{"formula": "HfTiBr6", "sg": "Fm-3m", "xc": "SevenNet-l3i5 (machine-learned potential)", "remark": "not the ground state", "formation energy [eV per atom]": -1.26}